Crystal, Space group, Functional, Result
Ru2RhAl3, "P4/mmm, No. 123", r2SCAN, ρλ product along the least favorable axis 10.7 ×10⁻¹⁶ Ω m²
Ba3LaB24, "P4/mmm, No. 123", r2SCAN, ρλ product along the least favorable axis 120 ×10⁻¹⁶ Ω m²
CaMg3In2, "C2/m, No. 12", r2SCAN, ρλ product along the least favorable axis 35.2 ×10⁻¹⁶ Ω m²
Y4SiI5, C2/m, r2SCAN+rVV10, ρλ product along the least favorable axis 251 ×10⁻¹⁶ Ω m²
La5AsTe5, "C2/m, No. 12", r2SCAN+rVV10, ρλ product along the least favorable axis 40.6 ×10⁻¹⁶ Ω m²
Ba2Ag4ZnIn3, P-4m2, r2SCAN, ρλ product along the least favorable axis 22.3 ×10⁻¹⁶ Ω m²
NiPd6Ga2, "Fmmm, No. 69", r2SCAN, ρλ product along the least favorable axis 18.6 ×10⁻¹⁶ Ω m²
Ba5Sr4, I4/mmm, r2SCAN, ρλ product along the least favorable axis 77.8 ×10⁻¹⁶ Ω m²; spin polarization P of the electric current 30 %
La2AuSn, "P21/m, No. 11", r2SCAN, ρλ product along the least favorable axis 38.6 ×10⁻¹⁶ Ω m²; spin polarization P of the electric current 20 %
MnCo, "Imma, No. 74", r2SCAN, ρλ product along the least favorable axis 14.2 ×10⁻¹⁶ Ω m²; spin polarization P of the electric current 66 %
La2AgAu, "Pmc21, No. 26", r2SCAN, ρλ product along the least favorable axis 32.7 ×10⁻¹⁶ Ω m²
LaB2C, "R-3m, No. 166", r2SCAN, ρλ product along the least favorable axis 31.7 ×10⁻¹⁶ Ω m²